When the etch step (*CH2)SiF(CH3)2 + HF(g) + NH3(g) → *CH3 + NH3(g) + SiF2(CH3)2(g) (HF breaking the last Si-C back bond, with NH3 as the proton's relay) on single-silanol-terminated (101) surface of α-cristobalite SiO₂ with a hydroxyl density of 4.9 nm⁻² (1.63 nm² cell) is calculated with transition-state theory on RPBE//r²SCAN+rVV10 (remark: r2SCAN+rVV10 missed its lab check on barriers; a higher saddle may lie on the way; this method's largest rise lies between other states), the log10 of the rate constant of crossing the barrier in s⁻¹ (from the adsorbed state, 25 °C) is -17.8, the log10 of the rate constant of crossing the barrier in s⁻¹ (from the adsorbed state, 250 °C) is -4.8 and the log10 of the rate constant of crossing the barrier in s⁻¹ (from the adsorbed state, 600 °C) is 2.0.
When the etch step *SnF2 + *O + HF(g) + HF(g) → *SnF2-F + *O-H + HF(g) (HF splitting its H-F bond over SnF2 and O, with a second HF as the proton's relay) on rutile SnO₂(110) covered by 4.7 terminal F and 4.7 bridging F atoms per nm² (at a site with one Sn that starts bonded to O at 2.02, O at 2.02, O at 2.03, O at 2.03, F at 2.08 and F at 2.08 Å, 1.29 nm² cell) is calculated with transition-state theory on rev-vdW-DF2//r²SCAN+rVV10 (remark: not checked against measurements; sensitive to the slab's thickness; the products lie above the transition state), the log10 of the rate constant of crossing the barrier in s⁻¹ (from the adsorbed state, 25 °C) is -6.2, the log10 of the rate constant of crossing the barrier in s⁻¹ (from the adsorbed state, 250 °C) is 1.3 and the log10 of the rate constant of crossing the barrier in s⁻¹ (from the adsorbed state, 600 °C) is 5.2.
When the ligand transfer F* + AlCl(CH3)2 → Cl* + AlF(CH3)2, which hands Cl to a top Al atom (originally bonded to 5 F) on α-AlF₃, (112̄0) surface (1.39 nm² cell) is calculated with transition-state theory on RPBE//r²SCAN+rVV10 (remark: r2SCAN+rVV10 missed its lab check on barriers; a higher saddle may lie on the way; a lower path may exist; the products lie above the transition state), the log10 of the rate constant of crossing the barrier in s⁻¹ (from the adsorbed state, 150 °C) is 7.7, the log10 of the rate constant of crossing the barrier in s⁻¹ (from the adsorbed state, 250 °C) is 8.5 and the log10 of the rate constant of crossing the barrier in s⁻¹ (from the adsorbed state, 350 °C) is 9.1.
We ran transition-state theory on RPBE//r²SCAN+rVV10 on the etch step *AlF + *N + HF(g) + H2O(g) → *AlF-F + *N-H + H2O(g), where F is shared with Al (HF splitting its H-F bond over AlF and N, with H2O as the proton's relay) on F/H-terminated AlN(101̄0) (one F per surface Al, one H per surface N) (0.93 nm² cell) (remark: not checked against measurements) and found that its log10 of the rate constant of crossing the barrier in s⁻¹ (from the adsorbed state, 25 °C) is -38.7, its log10 of the rate constant of crossing the barrier in s⁻¹ (from the adsorbed state, 250 °C) is -17.6 and its log10 of the rate constant of crossing the barrier in s⁻¹ (from the adsorbed state, 600 °C) is -6.4.
When the reaction SiH2Cl2 → SiH2Cl* + Cl* (dissociative adsorption) on bare Ge(100) with asymmetric dimers in a p(2×2) arrangement (1.28 nm² cell) is calculated with transition-state theory on r²SCAN+rVV10 (remark: this method missed its lab check on barriers; a barrierless path may exist), the log10 of the rate constant of crossing the barrier in s⁻¹ (from the adsorbed state, 300 °C) is 9.4 and the log10 of the rate constant of crossing the barrier in s⁻¹ (from the adsorbed state, 400 °C) is 9.7.
When the reaction Si-H* + Cu(acac)2 → Si-Cu(acac)* + Hacac (ligand exchange on a hydrogen-ended surface) on H-covered Si(100)-(2×1) at 1 ML (one H per dimer atom) (1.18 nm² cell) is calculated with transition-state theory on HSE06-D3(BJ)//r²SCAN+rVV10 with a ωB97M-V cluster correction (remark: not checked against measurements; crowded by its periodic images), the log10 of the rate constant of crossing the barrier in s⁻¹ (from the adsorbed state, 100 °C) is -8.0, the log10 of the rate constant of crossing the barrier in s⁻¹ (from the adsorbed state, 200 °C) is -3.6, the log10 of the rate constant of crossing the barrier in s⁻¹ (from the adsorbed state, 300 °C) is -0.7 and the log10 of the rate constant of crossing the barrier in s⁻¹ (from the adsorbed state, 400 °C) is 1.3.
We ran transition-state theory on HSE06-D3(BJ)//r²SCAN+rVV10 on the etch step (*N)SiF3 + HF(g) + H2O(g) → *NH + H2O(g) + SiF4(g) (HF breaking the last Si-N back bond, with H2O as the proton's relay; once the site has reacted with 2 HF) on β-Si3N4(0001) with 6.0 OH and 6.0 NH per nm² (1.50 nm² cell) (remark: r2SCAN+rVV10 missed its lab check on barriers; the adsorbed state has already changed a bond; the reference surface relaxed to a lower form; the surface is metastable, as it has a lower form) and found that its log10 of the rate constant of crossing the barrier in s⁻¹ (from the adsorbed state, 25 °C) is -11.8, its log10 of the rate constant of crossing the barrier in s⁻¹ (from the adsorbed state, 250 °C) is -1.8 and its log10 of the rate constant of crossing the barrier in s⁻¹ (from the adsorbed state, 600 °C) is 3.5.
We ran transition-state theory on ωB97M-V//r²SCAN+rVV10 with a CCSD(T) cluster correction on the reaction O-H* + InMe3 → O-InMe2* + CH4 (first ligand exchange) on OH/H-terminated Si₀.₅Ge₀.₅(100), OH on the dimer Si and H on the dimer Ge, alternating sides along the row (1.22 nm² cell) (remark: r2SCAN+rVV10 missed its lab check on barriers; one random arrangement of the alloy) and found that its log10 of the rate constant of crossing the barrier in s⁻¹ (from the adsorbed state, 300 °C) is 5.2 and its log10 of the rate constant of crossing the barrier in s⁻¹ (from the adsorbed state, 400 °C) is 6.4.
We ran transition-state theory on rev-vdW-DF2//r²SCAN+rVV10 on the ligand transfer O* + WOF4 → O-WOF3* + F*, which hands F to a top Zn atom (originally bonded to 3 O) on pristine wurtzite ZnO(101̄0) (1.34 nm² cell) (remark: not checked against measurements; a higher saddle may lie on the way) and found that its log10 of the rate constant of crossing the barrier in s⁻¹ (from the adsorbed state, 150 °C) is 5.3, its log10 of the rate constant of crossing the barrier in s⁻¹ (from the adsorbed state, 250 °C) is 6.8 and its log10 of the rate constant of crossing the barrier in s⁻¹ (from the adsorbed state, 350 °C) is 7.7.